First-principles data

PBE run on rhombohedral aluminium oxide in R-3, No. 148, (11-20) face, d_slab = 9.7 Å finished: ionisation energy = 7.35 eV
PBE+D3(BJ) run on MoSeTe in R3m, sheet, 1 layer (remark: doubtful) finished: ionisation energy = 4.74 eV
HSE06@PBE run on Janus SnSSe in P3m1, sheet, 1 layer (remark: doubtful) finished: ionisation energy = 6.77 eV
PBE run on Na4TlCl4Br in R-3m, (11-20) surface, 4.1 Å film finished: ionisation energy = 6.32 eV